Within r2SCAN+rVV10, NPTi2 [R-3m] is found to have a cell volume per atom of 12.2 Å^3/atom. Within r2SCAN meta-GGA, Li2BiIO5 [P-1] is found to have a cell volume per atom of 13.5 Å^3/atom. Within r2SCAN meta-GGA, intermetallic MnCoAl2 [P42/mmc] is found to have a calculated density of 5.58 g/cc, a formation energy with respect to competing phases of 44 meV per atom, an E_coh of 4.17 eV atom⁻¹ and a DOS(E_F) of 0.39 per eV per atom. CrMn2S6Sb [Cm] was studied in r2SCAN+rVV10, where its calculated energy gap equals 0.00 eV. Within r2SCAN+U, MgMnScO4 [C2/c] is found to have a largest atomic magnetic moment of 3.34 μB, a J_s of 0.00 T and a min(E_non-FM) − E_FM of -9 meV per magnetic atom. Within r2SCAN meta-GGA, intermetallic W2RhZn [Pmma] is found to have a cell volume per atom of 14.8 Å^3/atom. Within r2SCAN+rVV10, copper molybdenum telluride (Cu2MoTe5) [P2] is found to have a formation enthalpy of -0.08 eV atom⁻¹. NiCoSe4 [P21/c] was studied in r2SCAN meta-GGA, where its largest atomic magnetic moment equals 1.18 μB, its J_s equals 0.11 T, its absolute value of the spin polarization at E_F equals 100 % and its min(E_non-FM) − E_FM equals -46 meV per magnetic atom. Within r2SCAN meta-GGA, Ba3Gd3PtSr4Te12Y3 [R3] is found to have a formation enthalpy of -1.78 eV atom⁻¹. Within r2SCAN+rVV10, OSe [P21] is found to have a formation enthalpy of -0.54 eV atom⁻¹. BaNbO6RuSr [Fddd] was studied in r2SCAN meta-GGA, where its formation enthalpy equals -2.67 eV atom⁻¹. Within r2SCAN meta-GGA, palladium hafnium fluoride (PdHfF6) [R-3] is found to have a magnetization M of 0.00 Bohr magnetons per atom. Within vdW-DF-cx, cubic CoSe2 [Pa-3] (remark: the magnetic order is undecided) is found to have a largest atomic magnetic moment of 0.32 μB, a J_s of 0.09 T, an absolute value of the spin polarization at E_F of 16 % and a min(E_non-FM) − E_FM of 3 meV per magnetic atom. LaNiMn2N3 [Cmcm] was studied in r2SCAN meta-GGA, where its formation enthalpy equals -0.79 eV atom⁻¹. F8IY [I-4m2] was studied in r2SCAN+rVV10, where its cell volume per atom equals 13.0 Å^3/atom. Within r2SCAN+rVV10, MnNBr [Pmmn] is found to have a bulk modulus of 53 GPa. Within r2SCAN+rVV10, Ni2·H2O [Cmm2] (remark: the magnetic order is undecided) is found to have a magnetization M of 0.29 Bohr magnetons per atom. Within r2SCAN meta-GGA, Y2IrO5 [P-4m2] is found to have a cell volume per atom of 12.9 Å^3/atom. Within r2SCAN+U, the (10-12) facet of manganese titanium technetium oxide (Mn3Ti2TcO9) [P3c1] (remark: may be polar) is found to have a surface formation energy of 1.57 J m-2. Within r2SCAN meta-GGA, intermetallic ScCo2Pt [P4mm] (remark: the magnetic order is undecided) is found to have a largest atomic magnetic moment of 1.96 μB, a J_s of 0.73 T, an absolute value of the spin polarization at E_F of 35 % and a min(E_non-FM) − E_FM of 0.0 meV per magnetic atom. Within r2SCAN meta-GGA, Li2ReI6 [P-31m] is found to have a largest atomic magnetic moment of 1.99 μB, a J_s of 0.00 T and a min(E_non-FM) − E_FM of -39.9 meV per magnetic atom. Li7Mn9Rh7O32 [Cm] was studied in r2SCAN+U, where its G-modulus equals 64 GPa and its elastic modulus equals 166 GPa. strontium copper iridium oxide (Sr2Cu2IrO5) [P-1] was studied in r2SCAN meta-GGA (remark: the magnetic order is undecided), where its magnetization M equals 0.10 Bohr magnetons per atom. Within r2SCAN+DMFT at 600 K with a fixed double counting, NiTa2NbN4 [Pnnm] (double counting: fixed, bands: r2scan, kelvin: 600) is found to have a DMFT magnetic-ion character of the band-edge states (lesser of the two edge values, 0 if there is no gap or a broad band defines it) of 0.00 %. chromium titanium niobium sulfide (CrTiNb2S4) [P2/c] was studied in r2SCAN+rVV10, where its magnetization M equals 0.00 Bohr magnetons per atom. BNiO4Pb [Pnma] (double counting: following, bands: pbesol, kelvin: 600) was studied in PBEsol+DMFT at 600 K, paramagnetic, where its paramagnetic bandgap E_g calculated with DMFT equals 0.4 eV, its largest dynamically screened local magnetic moment along a single axis in the paramagnetic phase (DMFT) equals 1.00 μB and its largest DMFT instantaneous on-site magnetic moment (z component) equals 1.36 μB. Within r2SCAN meta-GGA, gold ruthenium oxide (AuRuO2) [P-1] is found to have a formation enthalpy of -0.63 eV atom⁻¹. Within r2SCAN meta-GGA, intermetallic YVCo3 [R-3m] (remark: the magnetic order is undecided) is found to have a largest atomic magnetic moment of 1.86 μB, a J_s of 0.33 T, an absolute value of the spin polarization at E_F of 23 % and a min(E_non-FM) − E_FM of -5 meV per magnetic atom. Within HSEsol, rubidium palladium chromium telluride (Rb2PdCr2Te4) [Fmmm] is found to have a calculated direct gap E_g^dir of 1.50 eV, a calculated density of 5.12 g/cc and a formation energy with respect to competing phases of 0 meV per atom. Within r2SCAN+U, barium nickel palladium oxide (Ba2NiPdO5) [C2/c] is found to have a cell volume per atom of 15.5 Å^3/atom. intermetallic Ga3Bi5 [C2/m] (non-spin-polarized) was studied in r2SCAN+rVV10, where its formation enthalpy equals 0.01 eV atom⁻¹. Within r2SCAN+rVV10, hafnium sulfide (Hf4S5) [Cm] is found to have a cell volume per atom of 18.5 Å^3/atom.